Computed values

InAu2Sn (F-43m)
functional: r2SCAN meta-GGA
near-Fermi-level density of states (DOS, window half-width ≈ 0.2 eV): 0.466 states/eV per atom
Fermi-surface average of vF: 11.67 10⁵ m/s

PbGe (F-43m), +1.5% biaxial strain parallel to (110)
functional: DFT-LDA
near-Fermi-level density of states (DOS, window half-width ≈ 0.2 eV): 0.200 states/eV per atom
Fermi-surface average of vF: 7.484 10⁵ m/s